Simulation summary

HSE06 on r²SCAN geometries gives an O atom (bonded to 1 Ga and 3 Zn; 3.45 Å from the defect) at interstitial H (charge -1; as H on metal; nearest metals Zn at 1.6 Å, Zn at 1.6 Å, Ga at 3.0 Å, Zn at 3.5 Å and Zn at 3.6 Å) in amorphous Ga-Zn oxide (Ga:Zn = 1:2) (remark: such values missed their lab check; a learned potential made the glass; usually not the lowest form at this charge; includes a lasting rearrangement of the glass) a ¹⁷O quadrupole coupling constant (C_Q) of -2.67 MHz.

LAK on r²SCAN geometries gives an O atom (neighbours Zn at 1.95 Å (which has 4 O), Zn at 2.02 Å (5 O), Zn at 2.06 Å (5 O), In at 2.29 Å (4 O); 2.26 Å from the defect) at an O vacancy with one H 4.0 Å away (charge -1; as H on metal; the missing O was bonded to 4 Zn; the metals nearest to the vacant site are In at 1.9 Å, Zn at 2.0 Å, Zn at 2.0 Å, Zn at 2.0 Å and In at 3.2 Å) in non-crystalline In-Zn oxide of metal composition In:Zn = 1:5 (remark: such values missed their lab check; a learned potential made the glass; it may ionize in a larger cell; metals trap two of the electrons, and in HSE06 such forms are almost never as stable as charge +1) a ¹⁷O quadrupole coupling constant (C_Q) of 3.12 MHz and a η_Q of 0.21.

r2SCAN meta-GGA gives an O atom (bonded to 2 Ga and 1 Zn; 2.93 Å from the defect) at an O vacancy holding two H (charge 0; as two H on metals; the missing O was bonded to 3 Ga; nearest metals Ga at 2.1 Å, Ga at 2.3 Å, Ga at 2.9 Å, Zn at 3.0 Å and Ga at 3.2 Å) in amorphous phase of In-Ga-Zn-O with 1:4:1 cation stoichiometry (remark: such values missed their lab check; a learned potential made the glass; includes a lasting rearrangement of the glass; the sign means little, as η is near 1) a ¹⁷O quadrupole coupling constant (C_Q) of 3.53 MHz and a η_Q of 0.96.

LAK on r²SCAN geometries predicts that an O atom (bonded to 2 In and 2 Ga; to 2 In and 1 Ga without the defect; 3.46 Å from the defect) at interstitial H (charge -1; as a hydroxyl; nearest metals Ga at 2.5 Å, In at 2.7 Å, Ga at 2.7 Å, In at 2.9 Å and Ga at 3.1 Å) in amorphous In-Ga-Zn oxide (In:Ga:Zn = 3:1:1) (remark: such values missed their lab check; a learned potential made the glass; it may ionize in a larger cell; metals trap two of the electrons, and in HSE06 such forms are almost never as stable as charge +1; includes a lasting rearrangement of the glass) has a ¹⁷O quadrupole coupling constant (C_Q) of 3.56 MHz.